DFT results

compound & symmetry & functional & calculated energy gap [eV] \\
\hline
AgIn₂Y & Cmcm, orthorhombic & r2SCAN & 0.00 \\